With r2SCAN, we obtain for the tetragonal MgHf2In3 (110) surface (#123) (8.8 Å thick film) a DOS within ~0.2 eV of E_F of 0.652 states/eV per atom.
With PBEsol, we obtain for a (100) film of VTaC2 (about 13 Å thick, with Nb for the outermost V) a DOS within ~0.2 eV of E_F of 0.394 states/eV per atom.
Calculations on the (100) surface of IrGe (Pnma) (5.6 Å film) with SOGGA (remark: doubtful) yield a DOS within ~0.2 eV of E_F of 0.721 states/eV per atom.
Calculations on the (101) surface of Mn3B2 (P4/mbm) (7.7 Å film) with HSE06 yield a DOS within ~0.2 eV of E_F of 0.304 states/eV per atom, a spin polarisation in the vicinity of the Fermi level of 0.84 % and a maximum site-projected spin moment of 3.727 μB.